First-principles data

With PBEsol ΔSCF on r2SCAN+rVV10 geometries, we obtain for an O atom (in C6H20Hf2N3O3; bonded to H and Hf; accepting an H bond from O) of the adsorbed product of the step Hf-O-H* + Hf(NMe2)4 → Hf-O-Hf(NMe2)3* + HNMe2 (earlier: HfCl4 binds at O-H and loses Cl as HCl, then H2O replaces the grafted group's Cl with OH, releasing HCl (three times)) on α-cristobalite SiO2(101) slab with single (Q3) silanols at a coverage of 4.9 nm⁻² (adsorption density 0.61 nm⁻²) (remark: its lab check passed, but had no case like this; the product may have lower forms) an O 1s core ionization energy (relative to the vacuum level of the surface with no adsorbate, calibrated using one experimental peak) of 537.92 eV and a ΔEB(O 1s) relative to the substrate line of -0.03 eV.
With r2SCAN ΔSCF on r2SCAN+rVV10 geometries, we obtain for a surface O atom (bonded to 3 Hf, and to Hf of the adsorbate; 1.3 Å below the adsorbate-free surface's top heavy atom) beside reacted HfI4 (split into HfI3 (on Hf and O) and I (on Hf)) on OH-terminated m-HfO2(-111) (terminal OH: 2.3 nm⁻², bridging OH: 2.3 nm⁻²) (adsorption density 0.76 nm⁻²) (remark: its lab check passed, but had no case like this; other products may be lower) an O 1s core ionization energy (relative to the vacuum level of the surface with no adsorbate, calibrated using one experimental peak) of 535.43 eV, a ΔEB(O 1s) relative to the substrate line of 0.22 eV, a ΔBE_initial(O 1s) vs. substrate peak of 0.33 eV and a final-state contribution to the O 1s core-level shift relative to the substrate peak of -0.11 eV.
With PBEsol ΔSCF on r2SCAN+rVV10 geometries, we obtain for a surface O atom (bonded to H and 2 Al, and to In of the adsorbate; donating 2 H bonds to O; 0.1 Å above the adsorbate-free surface's top heavy atom) beside intact adsorbed InEt3 on hydroxylated alpha-phase Al2O3 (0001) with 15.3 × 10¹⁴ bridging OH groups per cm² (adsorption density 0.73 nm⁻²) (remark: its lab check passed, but had no case like this) an O 1s core ionization energy (relative to the vacuum level of the surface with no adsorbate, calibrated using one experimental peak) of 535.78 eV and a ΔEB(O 1s) relative to the substrate line of 1.44 eV.